Compound  Space group  System  Theory  Result
tetragonal CaBi2Pb  P4/mmm  +1% strain along the [100] axis, no transverse cell relaxation  GGA-PBEsol  DOS within ~0.2 eV of E_F 0.596 states/eV per atom; average band velocity magnitude at E_F 6.811 10⁵ m/s; strain energy per atom 0.480 meV/atom; stress along the uniaxial loading direction (positive for tension) 0.498 GPa
Ta3W2Pt5  P4/mmm  -  GGA-PBEsol  DOS within ~0.2 eV of E_F 0.693 states/eV per atom
orthorhombic PtPdSi2  Pmn2_1  (010) biaxial strain, ε = +2%  GGA-PBEsol  DOS within ~0.2 eV of E_F 0.273 states/eV per atom; strain energy per atom 10.59 meV/atom; average in-plane stress (tensile positive) 5.870 GPa
hexagonal ZrTiN2  P-6m2  -  GGA-PBE  DOS within ~0.2 eV of E_F 0.288 states/eV per atom
tetragonal VRh2Sn  I4/mmm  (001) biaxial strain, ε = +1%  r2SCAN meta-GGA  DOS within ~0.2 eV of E_F 0.679 states/eV per atom; average band velocity magnitude at E_F 3.134 10⁵ m/s; spin polarisation near the Fermi level 60.15 %; maximum atom-resolved spin moment 1.767 Bohr magnetons; strain energy per atom 2.046 meV/atom; average in-plane stress (tensile positive) 2.124 GPa
tetragonal Cs2AgPBr6  P4/mmm  lattice parameters set to Cs2AuPBr6 values  r2SCAN meta-GGA  DOS within ~0.2 eV of E_F 0.140 states/eV per atom
orthorhombic SrRuSe3  Imma  -  PBE+rVV10L  DOS within ~0.2 eV of E_F 0.870 states/eV per atom
MoWO5  I4mm  at 3 GPa  PBE+SOC  DOS within ~0.2 eV of E_F 0.392 states/eV per atom